{"compound": "orthorhombic Mo2 Te8 Ti1 W1", "space_group": "Imm2", "system": "+2.4% strain applied along the [010] axis", "method": "DFT (LDA)", "DOS within ~0.4 eV of EF [states/eV per atom]": 0.496}
{"compound": "cubic Ga2 O1 Sr6", "space_group": "Fm3̄m", "method": "MACE-MPA-0 (machine-learned potential)", "atomic volume [A^3/atom]": 31.9}
{"compound": "orthorhombic Fe5 Mn1 Pd4", "space_group": "Cmmm", "method": "DFT-PBEsol", "theoretical density [g cm⁻³]": 9.674, "mean nearest-neighbour distance [angstrom]": 2.621, "lattice parameter along the a axis [angstrom]": 3.672, "lattice parameter b [angstrom]": 18.86, "unit-cell parameter c [angstrom]": 3.768, "average Mn-site bond length (12 nearest neighbors) [angstrom]": 2.633}
{"compound": "cubic Ag7 Cu1", "space_group": "Fm3̄m", "method": "MACE-MPA-0 (machine-learned potential)", "compression modulus [GPa]": 87}
{"compound": "hexagonal Au1 Cu1 Fe2 O4", "space_group": "P6̄m2", "method": "SCAN+rVV10", "net magnetic moment μ [μB per atom]": 1.23}
{"compound": "tetragonal Al1 Au1 Cu1 In1 Te4", "space_group": "I4̄", "system": "+1.6% equibiaxial strain in (110)", "method": "DFT-r2SCAN", "ΔE vs. the undeformed cell [meV atom⁻¹]": 4.397, "average of the two in-plane principal stresses (tension taken as positive) [GPa]": 1.446}
{"compound": "rhombohedral Au3 In1 Mg4", "space_group": "R3̄m", "method": "DFT-PBEsol", "atomic volume [A^3/atom]": 18.3}
{"compound": "monoclinic Ge5 Sn1 Ta3", "space_group": "C2", "method": "MACE-MPA-0 (machine-learned potential)", "lowest q = 0 optical phonon frequency ν_opt (minus sign if imaginary) [cm⁻¹]": 87.73}
{"compound": "monoclinic CBr₄", "space_group": "C2/c", "system": "under an applied pressure of 2 GPa", "method": "r2SCAN+D3(BJ)", "calculated band-gap energy [eV]": 2.85}
{"compound": "cubic Fe3 Mn1", "space_group": "Fm3̄m", "method": "DFT-HSE06", "DOS within ~0.4 eV of EF [states/eV per atom]": 0.492, "spin polarization P close to the Fermi level [%]": -62.68, "largest on-site spin moment [μ_B]": 3.545}
{"compound": "orthorhombic Hf1 Si4 V2 W1", "space_group": "Pmm2", "method": "DFT (LDA)", "DOS within ~0.2 eV of EF [states/eV per atom]": 0.670}
{"compound": "tetragonal Ca2 O6 Sc1 Ta1", "space_group": "P4/mmm", "method": "DFT (LDA)", "remark": "doubtful: it includes the strain energy of another functional's geometry", "formation energy from the elements [eV atom⁻¹]": -3.55}
{"compound": "Ag2HfWO6", "space_group": "R3", "method": "DFT-HSE06", "remark": "doubtful: two programs disagree under PBEsol", "median optical transition energy [eV]": 8.802}
{"compound": "rutile VO₂", "system": "+1.5% strain applied along the [110] axis", "method": "r2SCAN+rVV10", "DOS within ~0.2 eV of EF [states/eV per atom]": 0.461, "spin polarization P close to the Fermi level [%]": 100, "largest on-site spin moment [μ_B]": 1.145}
{"compound": "Ag2Al2S3Te", "space_group": "C2", "system": "+1.6% uniaxial strain along [001]", "method": "PBE0", "calculated band-gap energy [eV]": 3.27}
{"compound": "orthorhombic Cr1 Cu2 Se4", "space_group": "Fmm2", "method": "HSE12", "calculated band-gap energy [eV]": 1.14}